crystal; space group; system; theory; remark; result
diamond-cubic Ge; Fd-3m; Sn on Ge's site next to interstitial H, at the measured lattice, charge 0, spin 1/2, about C3v symmetry, nucleus: Ge with 3 Ge at 2.43 to 2.45 Å and 1 Sn at 2.60 Å, 2.6 Å from the atom with the most spin, mean of 3 alike; HSE; "this charge is never the stable one; sensitive to the k-mesh"; "net unpaired spin inside the atomic Voronoi polyhedron 0.033 electrons; PAW-sphere s spin population of the atom 0.002 electrons; p-projected spin magnetization within the atom's PAW sphere 0.013 electrons; atomic d spin population ρd (PAW sphere) 0.002 electrons"
m-hafnium oxide; -; Zr incorporated on the Hf sublattice paired with Nb incorporated on the Hf sublattice, charge 0, spin 1/2, about C1 symmetry, nucleus: Hf with 7 O at 2.04 to 2.24 Å, 3.41 Å from the atom with the most spin; HSE; -; "net unpaired spin inside the atomic Voronoi polyhedron 0.006 electrons; PAW-sphere s spin population of the atom 0.001 electrons; atomic d spin population ρd (PAW sphere) 0.005 electrons"
alpha-quartz SiO2; P3221; Cd on Si's site, charge -1, spin 1/2, about C1 symmetry, nucleus: O with 1 Si at 1.57 Å and 1 Cd at 2.05 Å, 2.97 Å from the atom with the most spin; r²SCAN on HSE06 geometries; -; net unpaired spin inside the atomic Voronoi polyhedron 0.093 electrons
α-alumina; R3̄c, rhombohedral; Cu in an interstitial position paired with N incorporated on the O sublattice, charge +2, spin 1, about C1 symmetry, nucleus: O with 4 Al at 1.90 to 2.09 Å and 1 Cu at 1.94 Å, 1.94 Å from the atom with the most spin, mean of 2 alike; r²SCAN on HSE06 geometries; -; net unpaired spin inside the atomic Voronoi polyhedron 0.142 electrons
cubic Y2O3; Ia-3; Al on Y's site next to Hf on Y's site, charge 0, spin 1/2, on the Y site with 6 O at a mean 2.28 Å and the Y site with 6 O at a mean 2.28 Å, about C1 symmetry, nucleus: Y with 6 O at 2.30 to 2.36 Å, 3.77 Å from the atom with the most spin; HSE; -; "net unpaired spin inside the atomic Voronoi polyhedron 0.156 electrons; PAW-sphere s spin population of the atom 0.008 electrons; p-projected spin magnetization within the atom's PAW sphere 0.025 electrons; atomic d spin population ρd (PAW sphere) 0.067 electrons; f-orbital spin population in the atom's PAW sphere 0.004 electrons"
wurtzite gallium nitride; -; Mn incorporated on the Ga sublattice paired with Mg incorporated on the Ga sublattice, charge -1, spin 2, about Cs symmetry, nucleus: Mn with 4 N at 1.89 to 2.02 Å, part of the defect and with the most spin; PBEsol on HSE06 geometries; -; net unpaired spin inside the atomic Voronoi polyhedron 3.538 electrons
wurtzite aluminum nitride; P6₃mc, hexagonal; Al vacancy paired with Sc incorporated on the Al sublattice, charge 0, spin 3/2, about Cs symmetry, nucleus: Sc with 4 N at 2.00 to 2.11 Å, part of the defect, 4.44 Å from the atom with the most spin; r²SCAN on HSE06 geometries; -; net unpaired spin inside the atomic Voronoi polyhedron -0.004 electrons
rutile GeO2; P42/mnm; Hg on Ge's site, charge -1, spin 1/2, about D2h symmetry, nucleus: Hg with 6 O at 2.09 to 2.15 Å, part of the defect and with the most spin; DD-PBE0 on HSE06 geometries; -; net unpaired spin inside the atomic Voronoi polyhedron 0.314 electrons
anatase TiO2; I41/amd; Co on Ti's site, charge -2, spin 3/2, about C2 symmetry, nucleus: Co with 6 O at 2.02 to 2.13 Å, part of the defect and with the most spin; PBEsol on HSE06 geometries; another electronic state than HSE06's; net unpaired spin inside the atomic Voronoi polyhedron 2.580 electrons
zinc-blende SiGe; F-43m; Ga on Si's site next to interstitial H, an ordered alloy, charge -1, spin 1/2, about Cs symmetry, nucleus: Ga with 4 Ge at 2.40 to 2.41 Å, part of the defect, 4.36 Å from the atom with the most spin; PBEsol on HSE06 geometries; "this charge is never the stable one; probably depends on the cell's size"; net unpaired spin inside the atomic Voronoi polyhedron 0.007 electrons
4H-silicon carbide; P6₃mc, hexagonal; O in an interstitial position paired with Be incorporated on the Si sublattice, 4H polytype, charge -1, spin 1/2, on the quasi-cubic site of Si, about Cs symmetry, nucleus: Si with 4 C at 1.81 to 1.88 Å, 1.81 Å from the atom with the most spin, mean of 2 alike; r²SCAN on HSE06 geometries; -; net unpaired spin inside the atomic Voronoi polyhedron 0.004 electrons
HfZrO4; Pc; Ta on Hf's site next to Y on Zr's site, polar orthorhombic phase, Hf and Zr in alternate (001) planes, charge -1, spin 1/2, about C1 symmetry, nucleus: Y with 7 O at 2.19 to 2.37 Å, part of the defect, 3.71 Å from the atom with the most spin; HSE; -; "net unpaired spin inside the atomic Voronoi polyhedron 0.000 electrons; atomic d spin population ρd (PAW sphere) 0.001 electrons"
cubic gallium arsenide; -; Ga-on-As antisite paired with a Ga-on-As antisite, charge -1, spin 1/2, about C1 symmetry, nucleus: Ga with 4 Ga at 2.37 to 2.53 Å, part of the defect, 3.59 Å from the atom with the most spin; r²SCAN on HSE06 geometries; sensitive to the k-mesh; net unpaired spin inside the atomic Voronoi polyhedron 0.009 electrons
diamond cubic Si; Fd-3m; Zn on Si's site next to interstitial Co, charge 0, spin 1/2, about Cs symmetry, nucleus: Si with 4 Si at 2.36 to 2.39 Å and 1 Co at 2.81 Å, 2.81 Å from the atom with the most spin, mean of 2 alike; PBEsol on HSE06 geometries; "the ground state is unsure; may be spin-contaminated"; net unpaired spin inside the atomic Voronoi polyhedron 0.002 electrons
monoclinic ZrO2; P21/c; Cl on O's site next to La on Zr's site, charge +1, spin 1/2, on the O site with 3 Zr at a mean 2.09 Å, about C1 symmetry, nucleus: La with 6 O at 2.25 to 2.46 Å and 1 Cl at 2.84 Å, part of the defect, 3.75 Å from the atom with the most spin; r²SCAN on HSE06 geometries; this charge is never the stable one; net unpaired spin inside the atomic Voronoi polyhedron -0.001 electrons
tetragonal strontium titanate; -; Ag incorporated on the Ti sublattice, charge -1, spin 1, about C1 symmetry, nucleus: Ti with 6 O at 1.84 to 2.06 Å, 3.9 Å from the atom with the most spin, mean of 3 alike; HSE; some of the distortion may be the host's own; "net unpaired spin inside the atomic Voronoi polyhedron 0.019 electrons; PAW-sphere s spin population of the atom 0.003 electrons; p-projected spin magnetization within the atom's PAW sphere 0.006 electrons; atomic d spin population ρd (PAW sphere) 0.018 electrons"